Calculated properties

TiNbRu<sub>4</sub>Al<sub>2</sub> [R-3m] / PBE / length of lattice vector a: 4.342 Å / length of lattice vector c: 21.25 Å / D<sub>calc</sub>: 8.603 g/cm^3 / average distance from each atom to its closest neighbor: 2.637 Å / min. internuclear distance: 2.621 Å
ZrSnS<sub>4</sub> [P3m1], P incorporated on the S sublattice (site 4 of 4), site fraction 1/16 / PBE+D3(BJ) / length of lattice vector a: 3.645 Å / length of lattice vector c: 11.61 Å / average of the 3 shortest interatomic distances from the doping site: 2.626 Å / relative change in mean atomic volume: -0.495 %
Fe<sub>3</sub>Pt<sub>2</sub>Ni<sub>3</sub> [P-4m2], Ga incorporated on the Fe sublattice (next to 4 Fe, 4 Ni and 4 Pt), doped with 16.7% gallium / PBE / length of lattice vector a: 3.690 Å / length of lattice vector c: 7.499 Å / average of the 12 shortest interatomic distances from the doping site: 2.656 Å / relative change in mean atomic volume: 1.081 %
fcc La [Fm-3m], substitutional Li, site fraction 1/27 / r²SCAN (remark: doubtful: the cells may differ in a second way, such as a distortion that only some of them made, so their differences needn't come from the stated change) / length of lattice vector a: 5.258 Å / average of the 12 shortest interatomic distances from the doping site: 3.762 Å / relative change in mean atomic volume: -0.961 %
HfZrCN [P3m1], Se substituting for N, 1 in 9 / LDA / length of lattice vector a: 3.201 Å / length of lattice vector c: 5.526 Å / average of the 6 shortest interatomic distances from the doping site: 2.482 Å / relative change in mean atomic volume: 3.483 %
cubic SrTiO3 [Pm-3m] / PBEsol / length of lattice vector a: 3.896 Å / D<sub>calc</sub>: 5.152 g/cm^3 / average distance from each atom to its closest neighbor: 2.109 Å / average distance d<sub>avg</sub> from Sr to the 12 nearest atoms: 2.755 Å [experiment: a = 3.905 Å (perovskite, 298 K), density = 5.13 g/cm³ (synthetic)]
tetragonal perovskite PbTiO<sub>3</sub>, Ag incorporated on the Pb sublattice, doped with 25% silver / PBE / length of lattice vector a: 3.789 Å / length of lattice vector c: 4.798 Å / relative change in mean atomic volume: -1.983 %
In<sub>2</sub>TeSe [P6<sub>3</sub>mc], Sn incorporated on the In sublattice (next to 1 In and 3 Te), site fraction 1/16 / r2SCAN+D3(BJ) / length of lattice vector a: 4.183 Å / length of lattice vector c: 17.46 Å / average of the 4 shortest interatomic distances from the doping site: 2.882 Å / relative change in mean atomic volume: 0.191 %
SnSe [I4/mmm], Al incorporated on the Sn sublattice, doped with 6.25% aluminum and biaxially strained by +0.75% in the (001) plane / rev-vdW-DF2 / length of lattice vector a: 4.293 Å / length of lattice vector c: 5.995 Å / average of the 6 shortest interatomic distances from the doping site: 2.860 Å / relative change in mean atomic volume: -0.404 %
Fe<sub>3</sub>Co [P4/mmm], Pd incorporated on the Co sublattice, doped with 25% palladium / PBE / length of lattice vector a: 4.087 Å / length of lattice vector c: 2.862 Å / average of the 8 shortest interatomic distances from the doping site: 2.565 Å / relative change in mean atomic volume: 3.294 %
BaAg<sub>2</sub>TiSe<sub>4</sub> [I222] / PBEsol / length of lattice vector a: 6.612 Å / length of lattice vector b: 7.482 Å / length of lattice vector c: 8.375 Å / D<sub>calc</sub>: 5.746 g/cm^3 / average distance from each atom to its closest neighbor: 2.554 Å / min. internuclear distance: 2.401 Å
Zn<sub>2</sub>SeTe [P2], I incorporated on the Te sublattice (site 1 of 2), site fraction 1/6 / PBEsol / length of lattice vector a: 7.105 Å / length of lattice vector b: 4.051 Å / length of lattice vector c: 9.465 Å / average of the 4 shortest interatomic distances from the doping site: 2.948 Å / relative change in mean atomic volume: 0.369 %
GaZnInO4 [R3m] / r²SCAN / length of lattice vector a: 3.311 Å / length of lattice vector c: 25.76 Å
Si<sub>4</sub>N<sub>4</sub>SeO [Cm] / PBEsol / length of lattice vector a: 5.478 Å / length of lattice vector b: 9.624 Å / length of lattice vector c: 4.837 Å
CrFeO<sub>3</sub> [R32] / PBEsol / length of lattice vector a: 4.933 Å / length of lattice vector c: 13.49 Å
ScGaN2 [R-3m], Zn substituting for Ga, under +1% of biaxial strain in the (0001) plane ({111} on the underlying cubic axes), 1 in 7 / PBE / length of lattice vector a: 3.173 Å / length of lattice vector c: 14.87 Å / average of the 6 shortest interatomic distances from the doping site: 2.252 Å / relative change in mean atomic volume: -0.084 %